Simulation summary

According to PySCF (B3LYP, small basis), HF with trifluoroacetic acid, 220 °C, 20000 Pa (remark: the pressure is the additive's, beside 1,000 Pa of HF) has a fractional contribution of the additive to the nitride etch rate of 0.98, an oxide TS energy (with additive) of 0.11 eV, a log₁₀ of the nitride etch rate (ER) in nanometers per minute of -0.74 and a log10 selectivity towards nitride of 3.81.